Calculated properties

Compound & Symmetry & System & Theory & Plasma energy of the free electrons [eV] \\
\hline
LiPo4Te3 & Pbam & wavelength: 633, thickness: 10 & r²SCAN, from the optical spectrum & 6.42 \\
Sr$_4$La$_5$C$_{18}$ & C2/c & - & r²SCAN, from the optical spectrum & 2.75 \\
W3O7N & Amm2 & - & r²SCAN, from the optical spectrum & 3.17 \\
Cs$_3$AuBr & Ama2 & - & r²SCAN, from the optical spectrum & 1.32 \\